Simulation summary

At the the study of a defect (r2SCAN, against HSE06's band edges) level, zinc replacing aluminum (Zn_Al) in Ga3AlP4 in I-42m shows a formation energy of the defect with the Fermi level at mid-gap, under growth conditions that favour it of -0.03 eV.
At the r²SCAN level, HoGaGe(11-20) surface in P63/mmc (remark: perhaps lowered by a distortion) shows a γ_surf of 0.72 J/m2.
According to r2SCAN+rVV10, Ba3CuAg in P21/m has a magnetization M of 0.08 μ_B/atom.
At the r²SCAN level, Zn2GeO4 in R-3 shows a magnetization M of 0.00 μ_B/atom.
At the HSE level, LiCaN in P42/mmc shows an average volume per atom of 15.2 Å3/atom.
According to r2SCAN+U, NiC2O4 in P21/c has a bulk elastic modulus of 69 GPa.
According to r2SCAN+rVV10, Ho5Sb4Se in I4/m has a crystallographic density D_x of 8.35 g/cm3, a ΔE vs. competing phases of 0 meV per atom and a DOS at the Fermi level of 0.20 per eV per atom.
According to the study of a defect (r2SCAN, against HSE06's band edges), interstitial C in SrCaZn2As3 in C2/m has a formation energy of the defect with the Fermi level at mid-gap, under growth conditions that favour it of 4.10 eV and a midgap interstitial formation energy E_form relative to the elemental phase of 4.10 eV.
According to r²SCAN, the (01-12) surface of Au2Cd3 in R-3m (remark: perhaps lowered by a distortion) has a γ_surf of 0.64 J/m2.
According to r2SCAN+rVV10, CdNi7C32O32 in R3 has an average volume per atom of 16.5 Å3/atom.
At the HSE level, Ba6Hf5S16 in I4/mmm shows a calculated E_g^dir of 1.75 eV and a calculated SOC-corrected band gap of 1.32 eV.
At the GGA-PBEsol level, AlGeO3 in P-31m (remark: with most of the surface rearranged) shows an average surface energy of the equilibrium crystal shape of 1.36 J/m2, a percentage area of the main crystallographic form in the equilibrium habit of 35 %, a flatness of the equilibrium crystal shape of 1.09, a crystal elongation from the Wulff construction of 1, a Wadell sphericity of the Wulff polyhedron of 0.97 and a nanoparticle formation energy (size 5 nm) of -2.194 eV atom⁻¹.
At the r²SCAN level, HfZr(10-11) surface in P-6m2 (remark: on the Hf side of (10−11), next to Hf and Zr) shows a DFT-r2SCAN energy of side-by-side H2O dissociation products of -3.54 eV.
According to r2SCAN, with the LDA for the positron, osarsite (OsAsS) in P21/c has a positron lifetime in the defect-free lattice of 162 ps.
At the derived from HSE06, and from the study of self-trapping (r2SCAN+rVV10, with the carrier's self-interaction removed), with any spin-orbit correction level, Ca4Sb2Te in Fd-3m shows a calculated separation of the self-trapped hole level from the CBM (any SOC correction included in the gap) of 0.99 eV.
According to r²SCAN, ScCuAl in Amm2 has a v_F (rms) of 2.61 10⁵ m/s, an a-axis plasma energy ħω_p of 2.41 eV, a plasma frequency for light polarized along b of 2.76 eV and an unscreened plasma frequency along c of 3.17 eV.